[r2SCAN] Cs2BiF6(10-10) surface [P-3m1], 16.8 Å thick: work function = 5.09 eV
[r2SCAN] HfPdCu, (110) film, about 7 Å thick, with Co for the outermost Cu: density of states within about 0.2 eV of the Fermi level = 0.688 states/eV per atom, spin polarisation near the Fermi level = -37.04 %, largest spin moment on one atom = 1.622 μB
[HISS] TiRuSi(1 0 0) surface [Pnma], 9.0 Å thick (remark: doubtful: it includes the strain energy of another functional's geometry): surface energy = 3.17 J/m²
[HSE03] HfZr2NbN4(11-20) surface [R3m], 6.4 Å thick: theoretical band gap = 0.00 eV
[PBEsol] Ge2N2O [Cm], substitutional As impurity at the Ge site, sublattice concentration 1/12 (remark: doubtful: it relaxed to a cell whose proportions differ from the given one's by over 8%): net spin moment of the cell = 1 μB, largest spin moment on one atom = 0.209 μB
[r2SCAN] Sr3ScTi2O9 [P-3m1], F substituting for O (next to 2 Ti), 1 in 18: substitution energy = -3.46 eV
[HSE06] La4InGe [P2_1/m]: density of states within about 0.4 eV of the Fermi level = 0.822 states/eV per atom
[r2SCAN] Sn2Ge2Si9C [Cm]: formation energy = 0.19 eV per atom
[PBEsol] FeSeO [P2_1/c]: lattice constant a = 5.289 Å, lattice constant b = 5.153 Å, lattice constant c = 5.302 Å, density = 7.177 g/cm³, mean distance to the nearest neighbour = 1.993 Å, β of the conventional cell = 105.0 °
[r2SCAN] Cd8S2O3SeTe2 [Pmm2]: mean distance from O to its 4 nearest neighbours = 2.276 Å
[PBEsol] Hf2NiAg3 [P4mm]: volume = 16.9 Å³ per atom
[PBEsol] WMo3Se4Te4, neutral Mo-on-Se antisite (site 3 of 4) in a sheet, 72-atom cell: net spin moment of the cell = 2 μB, largest spin moment on one atom = 1.105 μB
[MACE-MPA-0 (machine-learned potential)] RhCo8 [I4/mmm], neutral Co monovacancy (next to 11 Co and 1 Rh), 27-atom host supercell, Rh-rich regime: formation energy = 1.82 eV
[OFR2] HfNb3C2N2 [Cm]: density of states within about 0.2 eV of the Fermi level = 0.383 states/eV per atom
[PBEsol] Sc4RuAg3(1 1 0) surface [P4/mmm], 4.6 Å thick: surface energy = 1.36 J/m²
[r2SCAN] bismuth cobaltite(0 0 1) surface [Pnma], 10.6 Å thick: surface energy = 1.04 J/m²
[r2SCAN] AgAl, film, in (100) orientation,, ~9 Å slab cut parallel to {110} of the cubic parent structure, with Ga occupying the outermost Al sites (remark: doubtful): density of states within about 0.2 eV of the Fermi level = 0.346 states/eV per atom
[PET-OMAD-S (machine-learned potential)] Zr3Pt2AuAl3 [P31m], neutral antisite Au on the Al sublattice, 54-atom supercell, elemental reference states: formation energy = 0.41 eV
[r2SCAN+SOC] ScPtPd2 [P4/mmm], neutral Pt monovacancy, cell size N_atoms = 32: density of states within about 0.4 eV of the Fermi level = 0.629 states/eV per atom
[MACE-MPA-0+D3(BJ) (machine-learned potential)] HfSHBr [R3m] (remark: without LO-TO splitting): highest zone-center phonon frequency = 1186 cm⁻¹
[SG4] Co2HfSi2 [I4/mmm], Re substituting for Si, 1 in 10: substitution energy = 3.67 eV
[r2SCAN+D3(BJ)] MgTiZn2(1 1 0) surface [Fm-3m], 6.7 Å thick: surface energy = 1.64 J/m²
[HSE06] HfZr2Cu [P4/mmm] (remark: doubtful: it includes the strain energy of another functional's geometry): formation energy = -0.06 eV per atom
[PBEsol] Hf5MoFe4(1 1 0) surface [P4/mmm], 6.6 Å thick: net magnetic moment = 0.34 μB per atom
[r2SCAN] Sc2Mn2CSi2 [I4/mmm], neutral Sc self-interstitial, cell size N_atoms = 35: largest shift of a host atom = 0.313 Å
[BLYP] MgZr4Cu [P4/mmm], substitutional Al impurity at the Mg site, sublattice concentration 1/4 (remark: doubtful: it includes the strain energy of another functional's geometry): substitution energy = -0.60 eV
[MACE-MPA-0 (machine-learned potential)] Ti2NbCo6Pt3 [Pm], substitutional Cu impurity at the Pt site (next to 8 Co, 2 Nb and 2 Ti), sublattice concentration 1/6: substitution energy = 1.36 eV
[r2SCAN] AlIn3S4 [Pm] (remark: doubtful: it relaxed to a cell whose proportions differ from the given one's by over 8%): bulk modulus = 25 GPa
[PBEsol] B11 TiAg(1 0 1) surface, 5.4 Å thick: work function = 4.03 eV
[LDA] open-framework silicon (Si24), substitutional F impurity (site 2 of 3), sublattice concentration 1/36: theoretical gap between filled and empty levels = 0.000 eV
[SOGGA] ZrRh5In4 [P4/mmm]: density of states within about 0.2 eV of the Fermi level = 0.464 states/eV per atom
[PBEsol] Hf3Ti2C5 [C2/m]: density of states within about 0.4 eV of the Fermi level = 0.157 states/eV per atom